Computed values

With r2SCAN+rVV10, we obtain for a film of Pnnm In4Te3(010) on F-43m YPtSb(110) a work of separation of 0.753 J/m², a shortest distance across of 2.69 Å and an interface dipole of 0.252 eV.
Calculations on a bilayer of FeBr3 with r2SCAN+rVV10 yield a work of separation of 0.202 J/m², a shear stiffness of 9.99 GPa/nm and a gap between the layers' outermost nuclei of 3.24 Å.
Calculations on R-3m Sb(0001) on C2/m NbSb2(20-1) with r2SCAN+rVV10 yield a work of separation of 0.566 J/m², a shortest distance across of 2.99 Å and a contact potential of -0.789 eV.
With r2SCAN+rVV10, we obtain for a film of P63/mcm Ti5Si3(10-10) on Pm-3m YAg(110) a work of separation of 3.04 J/m², a shortest distance across of 2.63 Å and a contact potential of 0.506 eV.
With r2SCAN+rVV10, we obtain for a film of P-3m1 La2O3(0001) on F-43m ZnS(111)A a work of separation of 0.945 J/m², a shortest distance across of 1.99 Å and an interface dipole of -1.51 eV.
With r2SCAN+rVV10, we obtain for a film of Im-3m Mo(110) on I41/a NbO2(100) (remark: this method failed a lab check: work of separation) a work of separation of 2.23 J/m².
Calculations on F-43m AlP(100) on Fm-3m BaO(100) with r2SCAN+rVV10 yield a work of separation of 1.65 J/m², a shortest distance across of 1.78 Å and an interface dipole of 3.68 eV.
With r2SCAN+rVV10, we obtain for R-3m Ba3As2O8(0001) on R-3m Sr3V2O8(0001) a work of separation of 1.54 J/m², a shortest distance across of 2.66 Å and an interface dipole of -0.230 eV.